{"formula": "the aqueous cleavage of the Si-H bond of SiH3-H by NH2O⁻", "case": "3 further explicit waters, etchant at 1 mol/L, associative path", "xc": "ωB97M-V/C-PCM//B3LYP-D4", "remark": "this method missed its lab check", "G(reactant complex) − G(separated reactants) at 25 °C [kJ/mol]": 27.4, "Gibbs free energy of the first transition state (Si-O bond formation and H transfer) relative to the separated reactants at 25 °C [kJ/mol]": 36.1, "free energy ΔG of the reaction intermediate referenced to infinitely separated reactants (adduct, 25 °C) [kJ/mol]": 2.1, "G(TS2) − G(separated reactants) for the Si–H bond-breaking and H-transfer step at 25 °C [kJ/mol]": 62.4, "G(product complex) − G(separated reactants) at 25 °C [kJ/mol]": -72.5}
{"formula": "glassy phosphosilicate network of composition Si32P4O74 with 0.125 P atoms per Si", "case": "reaction P=O + HCl → P(Cl)-OH of one molecule with one P=O bond, one 1.45 Å double bond taken as a low-TS, low-product site, its attacked P bound to 4 O and its double-bond O bound to 1 P", "xc": "PBE0-D3(BJ) on r2SCAN+rVV10 geometries", "remark": "the glass is a bond-switching model; a higher saddle may lie on the way", "theoretical transition-state band gap at Γ [eV]": 6.58}
{"formula": "adsorbate-free Ir(111)", "case": "C atom (in C2H5; bonded to 2 H and C, and to Ir of the surface; one of 2 alike) of reacted GaEt3 (split into C2H5Ga (on Ir) and 2 × C2H5 (on Ir)), adsorbate coverage of 0.98 per nm²", "xc": "r2SCAN ΔSCF on r2SCAN+rVV10 geometries", "remark": "its lab check passed, but had no case like this; other products may be lower", "binding energy of the C 1s photoemission line (zero at the Fermi level, calibrated using one measured line) [eV]": 282.96}
{"formula": "non-crystalline Al2O3 layer over a non-crystalline InGa3Zn2O8 underlayer", "case": "O atom (bonded to 1 H at 0.98 Å, 1 Ga at 1.91 Å and 1 Zn at 2.04 Å; bonded to the added H; 1.6 Å into the amorphous InGa3Zn2O8 from the interface) at Sn on Ga's site with added H (charge 0; 1.1 Å into the amorphous InGa3Zn2O8 from the interface) in a stack", "xc": "PBEsol ΔSCF on HSE06 geometries", "remark": "atoms' shifts narrowly missed their lab check; one small model of the interface", "O 1s CLS vs. the same atom with the defect absent [eV]": 0.76, "contribution of initial-state effects to the oxygen 1s XPS shift compared with the same atom without the defect [eV]": 0.31, "final-state component of the O 1s CLS vs. the same atom in the defect-free cell [eV]": 0.45}